Computed values

| formula | space group | case | functional | remark | magnetic moment [Bohr magnetons per atom] | experiment |
|---|---|---|---|---|---|---|
| MgCrFe2B4 | Pmmm | - | rVV10 | - | 0.3 | - |
| Ta2WFe | P4/mmm | spins alternating (110) planes | BLYP+SOC | - | 0.0 | - |
| tetragonal Pt$_6$CrMo | P4/mmm, no. 123 | (100) in-plane biaxial strain of +3% | r²SCAN | - | 0.6 | - |
| monoclinic Mn$_2$Ca$_3$N$_4$ | C2/m, no. 12 | (010)-layered antiferromagnetic order | r²SCAN | - | 0.0 | - |
| tetragonal CoRu$_3$V$_4$ | P4/mmm, no. 123 | - | PBEsol | - | 0.2 | - |
| tetragonal PdCoFe$_2$ | I4/mmm, no. 139 | - | PBEsol | - | 1.8 | - |
| trigonal CrNb$_2$Ta$_3$C$_6$ | P3m1, no. 156 | uniaxial ε_[1-100] = -4.5%, ε$_⊥$ = 0 | r²SCAN | - | 0.2 | - |
| MnCoSn | I4mm | - | AM05 | - | 1.5 | MnCoSn (Ni2In type, P63/mmc): saturation moment per atom = 0.7 μB |
| tetragonal Pd$_6$CrY | P4/mmm, no. 123 | - | LDA | not the ground state | 0.3 | - |
| orthorhombic GaFe$_3$N | Cmcm, no. 63 | under biaxial strain of +1.5% in the (001) plane, other dimensions fixed | PBEsol | - | 0.9 | - |
| trigonal V$_2$HfSSe$_5$ | P3m1, no. 156 | - | r2SCAN+D3(BJ) | - | 0.2 | - |
| Ta2MnCuPt12 | I4/mmm | -0.5% biaxial strain in the (001) plane | r²SCAN | - | 0.3 | - |
| Rb2VCl2Br4 | I4/mmm | spins up-up-down | HSE06 | - | 0.0 | - |
| triclinic C$_{32}$H$_{22}$CuN$_8$O$_4$S$_4$ | P1, no. 1 | under 2 GPa pressure | AK13 | - | 0.0 | - |
| monoclinic Ta$_2$VScO$_8$ | P2, no. 3 | (001) in-plane biaxial strain of -3% | r2SCAN+SOC | - | 0.2 | - |
| cubic NiPdMo$_2$Si$_2$ | F-43m, no. 216 | - | PBEsol | - | 0.2 | - |
| rhombohedral Co$_3$C | R-3c, no. 167 | - | LDA | - | 0.6 | - |
| tetragonal Mn$_3$BeTe$_4$ | P-4m2, no. 115 | uniaxial ε_[110] = +2.25%, ε$_⊥$ = 0 | PBEsol | - | 0.0 | - |
| rhombohedral NiFe$_3$Nb$_2$ | R-3m, no. 166 | collinear up-up-down state | mBEEF | - | 0.3 | - |
| monoclinic Cr$_2$CoSe$_4$ | C2/m, no. 12 | (001) in-plane biaxial strain of -1.5% | OFR2 | - | 1.0 | - |
| L12 Ni$_3$Pt | - | (111) in-plane biaxial strain of +2% | PBEsol+SOC | - | 0.6 | unstrained Ni3Pt (Cu3Au type (L1_2), ordered, Pm-3m): saturation moment per atom = 0.38 μB (annealed, ordered; extrapolated to 0 K) |
| orthorhombic Ir$_2$MnTa | Pmmm, no. 47 | (001) in-plane biaxial strain of +0.75% | r²SCAN | not the ground state | 0.1 | - |
| tetragonal FeMoV | P4/nmm, no. 129 | - | PBEsol | - | 0.5 | - |
| LiCa2RuO6 | I4/m | +1.6% uniaxial strain along [110] | PBEsol+SOC | - | 0.1 | - |